Computed values

- gallium- and lutetium-codoped wurtzite AlN, with 4.17% and 4.17% of cation sites occupied, respectively, stress-free, one quasi-random Al44Ga2Lu2N48 cell, lowest unconstrained path found for polarization reversal in 48 formula units: r2SCAN+rVV10 volume per cation site (at the transition state) 21.68 Å³, c/a ratio (at the transition state) 1.615, calculated band gap (at the transition state) 4.09 eV